DFT results

[PET-OMat-S (machine-learned potential)] BeCd3S2Te2 (R3m, #160) (remark: without LO-TO splitting): top zone-centre optical mode = 563 1/cm
[PET-OMAD-S (machine-learned potential)] Ba2Ag (I4/mmm, #139) (remark: without LO-TO splitting): top zone-centre optical mode = 88 1/cm
[r2SCAN meta-GGA] YScAl2N4 (C2/m, #12), +2.4% biaxial strain in the (010) plane, other dimensions held: strain energy = 15.53 meV/atom, mean in-plane normal stress in the tension-positive convention = 9.036 GPa
[r2SCAN meta-GGA] hafnium ditelluride (HfTe2) (P6_3mc, #186): D(E) averaged from about 0.2 eV below to about 0.2 eV above EF = 0.188 states/eV per atom
[DFT (PBEsol)] MgZnO2 (Cmmm, #65), +0.5% biaxial strain in the (001) plane: strain energy = 0.093 meV/atom, mean in-plane normal stress in the tension-positive convention = 0.644 GPa
[r2SCAN meta-GGA] RuNiZn2 (P4/mmm, #123): ΔHf = -0.1 eV atom⁻¹
[r2SCAN meta-GGA] zircon lutetium orthovanadate, +2.4% biaxial strain in the (001) plane: frequency of the lowest Γ-point optical mode (negative values denote imaginary frequencies) = 102.4 1/cm
[MACE-MPA-0 (machine-learned potential)] W5Mo4 (I4/mmm) (remark: without LO-TO splitting): top zone-centre optical mode = 244 1/cm
[mBEEF] Pb2TeSe4S2 (C2, #5) (remark: doubtful: it includes the strain energy of another functional's geometry): ΔHf = 0.0 eV atom⁻¹
[BEEF-vdW] Ta4CN (P-3m1): ΔHf = -0.7 eV atom⁻¹
[rVV10] SrIn2I4 (C2/m, #12): frequency of the lowest Γ-point optical mode (negative values denote imaginary frequencies) = 25.85 1/cm
[DFT (PBEsol)] La4Lu (R-3m, #166), at 2 GPa: frequency of the lowest Γ-point optical mode (negative values denote imaginary frequencies) = 11.49 1/cm
[DFT-LDA] LiIrSe2 (R-3m, #166), +3% biaxial strain in the (11-20) plane: V/N = 18 Å^3/atom
[SevenNet-l3i5 (machine-learned potential)] Rh2AgZn3 (P4/mmm, #123): V/N = 15 Å^3/atom
[HISS+SOC] In5P2As2Sb (Cm), +0.8% uniaxial strain along [100]: calculated lowest direct band-gap energy E_dir = 0.754 eV, strain energy = 0.581 meV/atom, σ (uniaxial, tension positive) = 0.835 GPa
[DFT (PBEsol)] KGeSb (P6_3mc, #186) (remark: doubtful: the gap is so narrow that the bands may be inverted): CBM effective mass = 0.07 m_e
[SCAN] hafnium mononitride (HfN) (P6_3/mmc, #194): D(E) averaged from about 0.2 eV below to about 0.2 eV above EF = 0.249 states/eV per atom, ⟨vF⟩ = 5.419 10⁵ m/s
[PET-MAD-S 1.6 (machine-learned potential)] CsZnSb (P-6m2, #187) (remark: without LO-TO splitting): top zone-centre optical mode = 197 1/cm
[r2SCAN meta-GGA] Rb2Be2BrCl5 (Cm, #8): one-third of the trace of the high-frequency dielectric tensor = 2.479, polarization-averaged long-wavelength refractive index = 1.575
[SevenNet-0 (machine-learned potential)] LiLa2AuO2S2 (P-4m2, #115): V/N = 18 Å^3/atom
[r2SCAN meta-GGA] Ru6ZnSi (P4/mmm, #123), on the lattice of Fe6ZnSi: frequency of the lowest Γ-point optical mode (negative values denote imaginary frequencies) = -113.3 1/cm
[PET-OMAD-S (machine-learned potential)] ScNbAs (P4/nmm, #129): V/N = 18 Å^3/atom
[r2SCAN+D3(BJ)] Sc2O2IBr (C2/m, #12) (remark: doubtful: the cell and its end members may not have kept one structure): ScOI–ScOBr mixing energy (C2/m endmembers as reference) = 13.49 meV/atom
[r2SCAN meta-GGA] Ti3Ru (Cmcm, #63): V/N = 16 Å^3/atom